InTi4Te8 [R3m] was studied in r2SCAN+rVV10, where its in-plane electron effective mass m*_ab equals 0.88 m_0 and its conduction-band effective mass along c equals 1.5 m_0.
Within r2SCAN+U, ZnFe2(PO4)2 [C2/c] is found to have an effective electron mass at 7° to the [10−1] direction of 0.73 m_0, an effective electron mass at 11° to the [101] direction of 0.78 m_0 and an electron effective mass along b of 0.86 m_0.
Within r2SCAN, Ag1 Cu1 O4 V1 [Pnma] is found to have an electron effective mass along b of 12 m_0.
Bi3 O9 Ta1 Ti1 [P2_1] was studied in r2SCAN, where its electron effective mass along b equals 0.74 m_0 and its electron effective mass along the a axis equals 1.1 m_0.
Within r2SCAN+rVV10, Ca1 In1 Se4 Yb1 [Pnma] is found to have an electron effective mass along the a axis of 6.7 m_0, an electron effective mass along b of 10 m_0 and a conduction-band effective mass along c of 17 m_0.
Mo2 O16 P4 Sr1 [P2_1/c] was studied in r2SCAN+U, where its electron effective mass along b equals 44 m_0.
Within r2SCAN+rVV10, C10H8I2N2Zn [C2/c] is found to have an effective mass m_n* for electrons 7° away from the a axis of 2.0 m_0, an electron effective mass along b of 6.8 m_0 and a m_e* at 7° from the ab-plane normal of 25 m_0.
I1 Pb1 Te1 Tl1 [R3m] was studied in r2SCAN+rVV10, where its in-plane electron effective mass m*_ab equals 0.36 m_0 and its conduction-band effective mass along c equals 0.84 m_0.
BaGa2GeS6 (BGGS) [C2/c] was studied in r2SCAN+rVV10, where its effective mass m_n* for electrons 17° away from the a axis equals 0.69 m_0, its m_e* at 17° from the ab-plane normal equals 0.85 m_0 and its electron effective mass along b equals 1.8 m_0.
As1 Cl6 In1 K2 [R3] was studied in r2SCAN+rVV10, where its in-plane electron effective mass m*_ab equals 0.65 m_0 and its conduction-band effective mass along c equals 0.67 m_0.
Cr1 Ge1 Li1 S3 [P2_1/m] was studied in r2SCAN+rVV10, where its electron effective mass along b equals 1.2 m_0, its electron effective mass m_e* at 11° from c equals 3.8 m_0 and its effective mass of electrons at an angle of 11° to the normal of the (100) plane equals 5.0 m_0.
Within r2SCAN+rVV10, As1 K1 Li1 Rb1 [R3m] is found to have an in-plane electron effective mass m*_ab of 0.18 m_0 and a conduction-band effective mass along c of 0.19 m_0.
O9 Sr4 V2 [P-3c1] was studied in r2SCAN, where its in-plane electron effective mass m*_ab equals 24 m_0 and its conduction-band effective mass along c equals 8.0 m_0.
Within r2SCAN+rVV10, Cs3 Se1 Te1 [P-6] is found to have a conduction-band effective mass along c of 0.14 m_0.
Within r2SCAN+rVV10, Bi2 Ca1 F12 [P-1] is found to have an effective electron mass at 8° to the [101] direction of 1.2 m_0, a m_e* at 8° from the (010) plane normal of 1.2 m_0 and an effective electron mass at 28° to the [10−1] direction of 1.3 m_0.
Ca(OH)2 (slaked lime) [C2/c] was studied in r2SCAN, where its electron effective mass m_e* at 3° from c equals 0.47 m_0, its electron effective mass along b equals 0.51 m_0 and its effective mass of electrons at an angle of 3° to the normal of the (100) plane equals 0.53 m_0.
RaMnS3 [P63/mmc] was studied in r2SCAN, where its in-plane electron effective mass m*_ab equals 1.0 m_0 and its conduction-band effective mass along c equals 0.54 m_0.
Within r2SCAN+rVV10, C9H6BrNO2 [P2_1/c] is found to have a conduction-band effective mass along c of 2.2 m_0 and an electron effective mass along b of 29 m_0.
Cs2LiCrI6 [P-3m1] was studied in r2SCAN+U+rVV10, where its in-plane electron effective mass m*_ab equals 1.6 m_0.
C16H9NO2S [P-1] was studied in r2SCAN+rVV10, where its effective electron mass at 22° to the [01−1] direction equals 1.6 m_0, its effective electron mass at 21° to the [1−10] direction equals 2.1 m_0 and its effective electron mass at 18° to the [111] direction equals 6.0 m_0.
C10H14F6N2O4V2 [P-1] was studied in r2SCAN+rVV10, where its effective mass m_n* for electrons 2° away from the a axis equals 1.4 m_0, its conduction-band effective mass at 15° to the b direction equals 16 m_0 and its m_e* at 15° from the ab-plane normal equals 34 m_0.
Within r2SCAN, Ag1 Ca2 O6 Te1 [P1] is found to have an effective mass m_n* for electrons 2° away from the a axis of 4.7 m_0 and a conduction-band effective mass at 13° to the b direction of 15 m_0.
Within r2SCAN+U, Ba1 La1 Mn1 O4 [Pnma] is found to have an electron effective mass along b of 7.4 m_0 and a conduction-band effective mass along c of 24 m_0.
Within r2SCAN+rVV10, Ba2 Se5 Zn1 Zr1 [Cmc2_1] is found to have an electron effective mass along the a axis of 0.23 m_0, a conduction-band effective mass along c of 1.1 m_0 and an electron effective mass along b of 7.0 m_0.
Within r2SCAN, Ba1 Bi1 N1 O5 [Cm] is found to have an electron effective mass along b of 3.5 m_0, a m_e* at 12° from the ab-plane normal of 5.9 m_0 and an effective mass m_n* for electrons 12° away from the a axis of 20 m_0.
Cl5 Hg1 Mn1 Na1 [C2/c] was studied in r2SCAN+U+rVV10, where its effective electron mass at 5° to the [10−1] direction equals 0.52 m_0, its electron effective mass along b equals 0.71 m_0 and its effective electron mass at 9° to the [101] direction equals 0.74 m_0.
Within r2SCAN, KIr(HF2)F4 [P1] is found to have an effective mass m_n* for electrons 12° away from the a axis of 42 m_0.
Within r2SCAN+rVV10, Pb2 Se1 Te1 [R-3m] is found to have an in-plane electron effective mass m*_ab of 0.18 m_0 and a conduction-band effective mass along c of 0.15 m_0.
Ba2 S5 Sb2 [Ima2] was studied in r2SCAN+rVV10, where its conduction-band effective mass along c equals 0.29 m_0, its electron effective mass along b equals 0.44 m_0 and its electron effective mass along the a axis equals 0.77 m_0.
C6H17Cl2N3O5Pt [P-1] was studied in r2SCAN+rVV10, where its effective mass m_n* for electrons 13° away from the a axis equals 12 m_0 and its m_e* at 10° from the (010) plane normal equals 28 m_0.
Within r2SCAN, K2C2O4 (dipotassium oxalate) [Pbam] is found to have a conduction-band effective mass along c of 1.1 m_0, an electron effective mass along the a axis of 1.6 m_0 and an electron effective mass along b of 2.5 m_0.
C4H8Br2CdN8 [P2_1/c] was studied in r2SCAN+rVV10, where its effective mass m_n* for electrons 13° away from the a axis equals 0.61 m_0, its m_e* at 13° from the ab-plane normal equals 0.86 m_0 and its electron effective mass along b equals 0.88 m_0.